r2SCAN predicts that FeMnPt3Ni intermetallic (P4mm, tetragonal) (at 2 GPa) (remark: not the ground state) has a density of states within about 0.2 eV of the Fermi level of 0.830 states/eV per atom, a spin polarisation near the Fermi level of -56.45 % and a largest spin moment on one atom of 3.877 μB.